With hybrid DFT (HSE06), we obtain for the (100) surface of RuZn3 in I4/mmm (9.3 Å film) a calculated band gap of 0.00 eV.

Calculations on a (110)-oriented monoclinic Ag2PdO2 surface in C2/m, No. 12 (film thickness 8.5 Å) with DFT (PBEsol) yield a surface energy per unit area of 1.36 J m-2.

With DFT (LDA), we obtain for the Fe_{Mo} defect (next to 3 Se and 3 Te) in trigonal ordered MoSe1.5Te0.5 in P3m1, No. 156 (1 of 8 replaced) (remark: doubtful: it includes the strain energy of another functional's geometry) an energy of substitution of 1.81 eV.

With PBEsol+DMFT, we obtain for a (110)-oriented cubic MnRhCoSi surface in F-43m, No. 216 (film thickness 6.1 Å) a calculated band gap of 0.00 eV.

With hybrid DFT (HSE06), we obtain for a (100)-oriented tetragonal Ti2TaNbN4 surface in I4/mmm, No. 139 (film thickness 10.8 Å) a calculated band gap of 0.00 eV.

Calculations on a (010)-oriented monoclinic Cs2TlSb surface in P21/m, No. 11 (film thickness 7.1 Å) with DFT (r2SCAN) yield a calculated direct band gap of 0.582 eV.

With DFT (LDA), we obtain for the Cl_{C} defect (site 1 of 2) in Ta4AlC3 MAX phase (with 16.7% chlorine) an electronic density of states near the Fermi level (within about 0.4 eV) of 0.365 states/eV per atom.

Calculations on a (11-20)-oriented rhombohedral In5N3As2 surface in R-3m, No. 166 (film thickness 6.9 Å) with DFT (PBEsol) yield an electronic density of states near the Fermi level (within about 0.2 eV) of 0.255 states/eV per atom.